First-principles data

Cu2LuO4(11-1) surface (C2/c), O termination above LuO, from the bulk band edges by DFT (r2SCAN) -> VBM depth below vacuum 5.17 eV
BaTb2S4 (Pnma), (001) surface, ending in S over BaS by r²SCAN+rVV10 -> surface energy per unit area 0.83 J m-2
In2TeSe2 (I41md), V_Se defect by hybrid DFT (HSE06) -> (0/2+) CTL above the VBM 0.54 eV, (0/2+) CTL below the CBM 1.67 eV, (−/0) CTL above the VBM 1.98 eV, (−/0) CTL below the CBM 0.22 eV, (2−/−) CTL above the VBM 2.03 eV, (2−/−) CTL below the CBM 0.18 eV
Pt7Ca10Si3(0001) surface (P63/mcm), a half layer of Ca termination above 3 Pt by DFT (r2SCAN) -> surface energy per unit area 0.94 J m-2
TaLiO2 (P63/mmc), V_O defect by hybrid DFT (HSE06) -> (−/0) CTL above the VBM 2.07 eV, (−/0) CTL below the CBM 0.63 eV, (2−/−) CTL above the VBM 2.57 eV, (2−/−) CTL below the CBM 0.13 eV
Zr3SiC (Cmcm), V_Zr⁰ defect, 8f position, fractional coordinates 0, 0.37, 0.05, zirconium-rich environment by DFT (r2SCAN) -> unrelaxed E_form 5.03 eV
Cu2SrO4 (I41/a), Cl_O defect by hybrid DFT (HSE06) -> (0/+) CTL above the VBM 1.37 eV, (0/+) CTL below the CBM 0.94 eV
SnBeSb2(101) surface (I-42d), a half layer of Sb termination above Sn, from the bulk band edges by hybrid DFT (HSE06) -> CBM depth below vacuum 4.00 eV
Al7Cu2Co (P4/mnc), Mn in dilute solid solution by DFT (r2SCAN) (remark: it replaces Co; with a chemical potential of -1.28 eV for the replaced atom) -> solution energy relative to the elemental solute -0.39 eV
YMgIn (P-62m), In and Mg on each other's sites, charge: 0 by DFT (r2SCAN) -> total energy change on exchanging the positions of two nearby atoms 0.83 eV
m-ZrO2, Pt_Zr defect by hybrid DFT (HSE06) -> (+/2+) CTL above the VBM 0.00 eV, (+/2+) CTL below the CBM 5.25 eV, (0/+) CTL above the VBM 0.87 eV, (0/+) CTL below the CBM 4.39 eV, (2−/0) CTL above the VBM 2.90 eV, (2−/0) CTL below the CBM 2.36 eV
alpha-GaN, nearest-neighbor Mn_Ga–As_N pair by hybrid DFT (HSE06) (remark: shallow levels aren't counted) -> highest charge state in which the defect is stable 2 e, most negative thermodynamically stable charge state -1 e
ScAgP2S6 (P-31c), As_S defect by r²SCAN+rVV10 with HSE06 band edges -> PL FWHM (300 K, electron capture, initial charge 0) 0.34 eV
ZrHfO4 (Pc), nearest-neighbor Si_Hf–Al_Hf pair, chemically ordered alloy by hybrid DFT (HSE06) (remark: some electrons of Al_Hf–Si_Hf(-3) may be the host's own) -> (3−/−) CTL above the VBM 5.08 eV, (3−/−) CTL below the CBM 0.51 eV
Co21Ge2B6 (Fm-3m), (110) surface, ending in 5 Co over 2 B and, on the other side, ending in Co7Ge2B2 over 5 Co by DFT (r2SCAN) -> mean surface excess energy per unit area 2.47 J m-2, average tensile surface stress (τ11 + τ22)/2 1.6 N/m
Pr5Si2O17Se3F (P-1), F_i defect, at the allowed chemical potentials that minimize its formation energy by r²SCAN with HSE06 band edges -> formation energy with the Fermi level at midgap 0.66 eV